At the B2GP-PLYP-D3(BJ)//ωB97X-D3(BJ) level, the gas-phase ion-pair formation e⁻ + SiMe(NHMe) → Si(NHMe)⁺ + CH3⁻ + e⁻ (remark: not checked against measurements) shows a thermochemical reaction threshold ΔE(0 K) of 9.66 eV. According to DFT-HSE06, O interstitial in amorphous Ga-Zn-O (Ga:Zn = 1:5) (site whose q = 0 relaxed structure is a peroxide, cation distances 1.93 Å (Zn) and 1.95 Å (Zn) for one O, 1.95 Å (Zn) and 1.98 Å (Ga) for the other) (remark: a learned potential made the glass; not checked against measurements, and a related check on crystals missed; one site in one model) has a (2-/0) defect level above the top of the valence band of 1.49 eV. At the DFT-PBEsol level, NaCl-type AlN with 12.5% B and 12.5% Y substitution on the cation sublattice (fully relaxed, single Al36B6Y6N48 SQS) (remark: the same calculation in HSE06 missed its lab check) shows a theoretical energy gap (counting any defect levels) of 2.7 eV. According to LAK on r2SCAN geometries, an In atom (neighbours O at 2.07, 2.11 and 2.18 Å; H at 1.70 Å; nearest metal Ga at 3.32 Å; 1.7 Å from the defect) at interstitial H (charge -1; as H on metal; nearest metals In at 1.7 Å, Zn at 2.5 Å, Ga at 2.7 Å, Ga at 2.7 Å and Ga at 3.6 Å) in InGaZnO4 quenched into the amorphous state at 3 K ps⁻¹ (remark: such values missed their lab check, which had only other elements; a learned potential made the glass; usually not the lowest form at this charge; includes a lasting rearrangement of the glass) has a C_Q(¹¹⁵In) of -459 MHz and a quadrupolar asymmetry of 0.34. According to transition-state theory on rev-vdW-DF2//r2SCAN+rVV10, tetrakis(dimethylamido)hafnium adsorbed on clean Mo(110) (at a gas pressure of 10 Pa, in a 1.12 nm² simulation cell) (remark: this method missed its lab check on desorption) has a common logarithm of the fraction of sites occupied by the intact molecule at equilibrium at 250 °C, disregarding reactions of 0.0. According to CCSD(T)//ωB97X-D3(BJ), the gas-phase dissociative ionization e⁻ + SiClBrI2 → SiBrI2 + Cl⁺ + 2 e⁻ (remark: not checked against measurements) has a thermochemical reaction threshold ΔE(0 K) of 17.24 eV. According to PBE0-D3(BJ) on r2SCAN+rVV10 geometries, the reaction Mg-O + H2O → Mg-OH + H-O of one molecule with one Mg-O bond in CaMgSi2O6 glass (at one 1.91 Å bond picked as typical, with the attacked Mg bonded to 4 O, and the leaving O to 1 Si, 1 Mg and 1 Ca at angles of 98° and 142° to the bond) (remark: a learned potential made the glass) has a theoretical Γ-point band gap of the cell before the molecule is introduced of 6.69 eV and a theoretical cell bandgap at the Γ point with the molecule adjacent, prior to reaction of 6.77 eV. According to DFT-HSE06, O_i in the interfacial region of Si4O5N2 on Si(001) (0.9 Å into the Si from interface 2, bonded to 2 Si at charge 0) (remark: one site in one model) has a net spin magnetic moment in charge state 0 of 0.00 μB, a closest-neighbor bond length of the O atom, to Si, charge state 0 of 1.614 Å and an atomic charge of O in the intrinsic atomic orbital basis, charge state 0 of -0.90 e.